BiSO in I4/mmm / GGA-PBEsol / heat of formation -0.86 eV/atom
Zr₂S₂SeTe in P3m1 / rev-vdW-DF2 / heat of formation -1.46 eV/atom
LaRu₂GeSi in I4mm / r²SCAN+rVV10 / heat of formation -0.85 eV/atom
Lu₄SnC₂As in P6̄m2 / r2SCAN meta-GGA / heat of formation -0.88 eV/atom
LaVO₄ in I4₁/a / GGA-PBEsol / heat of formation -3.06 eV/atom
Rb₂K₃LiO₂Te in Pmm2 / SevenNet-0 (machine-learned potential) / heat of formation -1.16 eV/atom
Li₂GaAlSe₂S₂ in C2 / MACE-MPA-0 (machine-learned potential) / heat of formation -1.06 eV/atom
Y₂Ta₂GeSi in P4mm / HSE06 hybrid DFT (remark: doubtful: it includes the strain energy of another functional's geometry) / heat of formation -0.70 eV/atom
Hf₂Sn₃S₁₀ in P3̄m1 / optB86b-vdW (remark: doubtful: it includes the strain energy of another functional's geometry) / heat of formation -1.02 eV/atom
Pb₂CGe in P6₃mc / r2SCAN meta-GGA / heat of formation 0.98 eV/atom
HfPt in P4/nmm / GGA-PBEsol / heat of formation -0.87 eV/atom [experiment: HfPt (phase not stated): formation enthalpy -226.7 kJ/mol, or -1.175 eV/atom (crystal structure not reported)]
Ag₂ZnGeS₂Te₂ in Fmm2 / r²SCAN+SOC / heat of formation -0.28 eV/atom
Ca₄N₂HBr in R3̄m / r²SCAN+SOC / heat of formation -1.31 eV/atom
Ta2W3Ti4 in P-3m1 / HSE06 hybrid DFT (remark: doubtful: it includes the strain energy of another functional's geometry) / heat of formation 0.13 eV/atom
ordered Mg₀.₈Cd₀.₂Te in R3m / TM / heat of formation -0.73 eV/atom
NiZnGe in Imma / DFT-LDA (remark: doubtful: it includes the strain energy of another functional's geometry) / heat of formation -0.09 eV/atom